First-principles data

Al₂AgS₄ (P-42m) by PBEsol -> theoretical band gap 0.00 eV
ZnS (P63/mmc) by HSE06 -> theoretical band gap 3.03 eV; vs observed: ZnS (zinc blende, F-43m): band gap = 3.7 eV
TaCl₃Br (C2/m) by SCAN -> theoretical band gap 1.39 eV
Al₂Ta₅W (P-4m2) by BEEF-vdW -> theoretical band gap 0.00 eV
CdBe₃S₄ (P-43m) by HSE06 -> theoretical band gap 4.17 eV
NbAlSr₂O₆ (P4/mmm) by HSE06 -> theoretical band gap 1.88 eV
Sn₃TiS₅Te₃ (P3m1) by HSE06+D3(BJ) -> theoretical band gap 0.00 eV
Pb2Mg2SSe3 (P4mm) by HSE06 -> theoretical band gap 1.43 eV
Co3Ag3Cu (Cm) by HISS -> theoretical band gap 0.00 eV
ordered Mg₀.₅Cd₀.₅S (Pmc2₁) by LDA -> theoretical band gap 1.92 eV
Mo4Cu3 (Fmmm), +2.4% uniaxial strain along [001] by PBEsol -> theoretical band gap 0.00 eV
FeAu3C6N6 (P-31m) by HSE06 (remark: doubtful: the run may have ended in a false, metastable or unconverged electronic or spin state) -> theoretical band gap 0.00 eV